Calculated properties

| Crystal | Space group | Case | Method | Remark | Result |
|---|---|---|---|---|---|
| zincblende germanium carbide | F-43m | +1.2% uniaxial strain along [111] | DFT (LDA) | doubtful: it includes the strain energy of another functional's geometry | strain energy 8.523 meV per atom |
| barium monoferrite (Fe2BaS4) | - | +1.6% biaxial strain in the (001) plane | MACE-MPA-0 (machine-learned potential) | - | strain energy 2.404 meV per atom; mean biaxial stress (tension positive) 1.111 GPa |
| zincblende Si0.5Ge0.5 | - | -0.8% biaxial strain in the (110) plane | MS2 | - | strain energy 1.943 meV per atom; mean biaxial stress (tension positive) -1.664 GPa |
| EuSnN2 | P3m1 | -2% biaxial strain in the (10-10) plane | MACE-MPA-0 (machine-learned potential) | - | strain energy 1.487 meV per atom; mean biaxial stress (tension positive) -0.719 GPa |
| orthorhombic LaSO | Cmce | +0.75% uniaxial strain along [100] | DFT-r2SCAN | - | strain energy 0.389 meV per atom; σ (uniaxial, tension positive) 0.850 GPa |
| tetragonal Na4AsBr | I4/mmm | -3% biaxial strain in the (001) plane, other dimensions held | DFT-PBE | - | strain energy 9.102 meV per atom; mean biaxial stress (tension positive) -1.502 GPa |
| FeB-type hafnium monosilicide | Pnma | +1.5% biaxial strain in the (001) plane | SevenNet-0 (machine-learned potential) | - | strain energy 6.264 meV per atom; mean biaxial stress (tension positive) 3.793 GPa |
| TiO2-II | Pbcn | -1% biaxial strain in the (001) plane | DFT-PBEsol | - | strain energy 2.554 meV per atom; mean biaxial stress (tension positive) -3.739 GPa |
| CaMgFeH6 | F-43m | +1.5% biaxial strain in the (110) plane, other dimensions held | DFT-PBEsol | - | strain energy 1.374 meV per atom; mean biaxial stress (tension positive) 2.446 GPa |
| triclinic Te5Se7 | P1 | -2% biaxial strain in the (001) plane | DFT-PBEsol | - | strain energy 4.343 meV per atom; mean biaxial stress (tension positive) -1.200 GPa |
| trigonal AlGa5P6 | P3m1 | +6.75% shear strain between [0001] and [1-100] | PET-OMAD-S (machine-learned potential) | - | strain energy 10.70 meV per atom; τ 2.487 GPa |
| NbSeI2 | - | 2D sheet, -1.2% biaxial strain in its plane | PET-MAD-S 1.6 (machine-learned potential) | - | strain energy 2.338 meV per atom; mean in-plane 2D stress (positive = tensile) -0.662 N/m |
| tetragonal Cd2Hf3Ca3C2 | P-4m2 | +1.5% biaxial strain in the (001) plane | DFT-r2SCAN | - | strain energy 4.601 meV per atom; mean biaxial stress (tension positive) 2.288 GPa |
| trigonal ordered ZnS0.5Se0.5 | P3m1 | +3% biaxial strain in the (0001) plane | DFT (LDA) | - | strain energy 16.67 meV per atom; mean biaxial stress (tension positive) 4.212 GPa |
| Ge4S2SeTe | Pm | +1% biaxial strain in the (001) plane | rev-vdW-DF2 | - | strain energy 1.197 meV per atom; mean biaxial stress (tension positive) 0.850 GPa |
| MoSiC2 | P63mc | -1% biaxial strain in the (0001) plane | MACE-MPA-0 (machine-learned potential) | - | strain energy 2.122 meV per atom; mean biaxial stress (tension positive) -2.970 GPa |
| W2Mo2SeS7 | Cm | +2% biaxial strain in the (100) plane | GFN1-xTB (tight binding) | - | strain energy 8.754 meV per atom; mean biaxial stress (tension positive) 3.888 GPa |
| Hf2ZrTi2S10 | - | sheet, +1% uniaxial strain in its plane, at right angles to a shortest lattice vector, other dimensions held | SevenNet-l3i5 (machine-learned potential) | - | strain energy 0.788 meV per atom; 2D uniaxial stress σ (positive in tension) 0.679 N/m |
| Sc2InGaSe6 | R3 | +3% biaxial strain in the (0001) plane | DFT-PBEsol | - | strain energy 13.62 meV per atom; mean biaxial stress (tension positive) 3.075 GPa |
| orthorhombic bismuth indate | Pnma | +3% biaxial strain in the (001) plane, other dimensions held | PBE+D3 | - | strain energy 21.81 meV per atom; mean biaxial stress (tension positive) 7.491 GPa |
| alpha-KHF2 | I4/mcm | +1.5% uniaxial strain along [100], other dimensions held | DFT-PBE | - | strain energy 0.060 meV per atom; σ (uniaxial, tension positive) 0.653 GPa |
| α-strontium disilicide | - | -3% biaxial strain in the (111) plane | DFT-r2SCAN | - | strain energy 20.98 meV per atom; mean biaxial stress (tension positive) -4.994 GPa |
| tetragonal ZrSi4GeN8 | I-4 | -0.8% biaxial strain in the (001) plane | GFN1-xTB (tight binding) | - | strain energy 0.806 meV per atom; mean biaxial stress (tension positive) -1.428 GPa |
| Nb2WMoSe8 | Imm2 | +2% biaxial strain in the (010) plane | PBE+D3(BJ) | - | strain energy 9.765 meV per atom; mean biaxial stress (tension positive) 3.848 GPa |
| cubic TiSnSr2O6 | Fm-3m | +1.2% uniaxial strain along [110] | DFT-PBEsol | - | strain energy 1.266 meV per atom; σ (uniaxial, tension positive) 2.904 GPa |
| tetragonal BiBaO2Br | I4mm | -1% uniaxial strain along [110] | PBEsol+D3(BJ) | - | strain energy 0.760 meV per atom; σ (uniaxial, tension positive) -1.149 GPa |
| rhombohedral MoAl6O12 | R-3 | +2.25% shear strain between [11-20] and [1-100] | DFT-PBEsol | - | strain energy 1.769 meV per atom; τ 2.795 GPa |
| monoclinic VCr2As2I2 | C2/m | +1% biaxial strain in the (001) plane | SevenNet-0 (machine-learned potential) | - | strain energy 1.101 meV per atom; mean biaxial stress (tension positive) 0.760 GPa |
| D019 GaTi3 | - | -0.75% biaxial strain in the (0001) plane | DFT-PBEsol | - | strain energy 1.452 meV per atom; mean biaxial stress (tension positive) -2.040 GPa |
| tetragonal GeSi2 | I-4m2 | +1% biaxial strain in the (001) plane | DFT (LDA) | - | strain energy 1.969 meV per atom; mean biaxial stress (tension positive) 1.548 GPa |
| orthorhombic ordered In0.5Al0.5Sb | Pmn21 | -1.5% biaxial strain in the (100) plane | DFT-PBEsol | - | strain energy 4.100 meV per atom; mean biaxial stress (tension positive) -1.372 GPa |
| SeS2 | C2 | +2% biaxial strain in the (010) plane, other dimensions held | r2SCAN+rVV10 | - | strain energy 4.848 meV per atom; mean biaxial stress (tension positive) 1.477 GPa |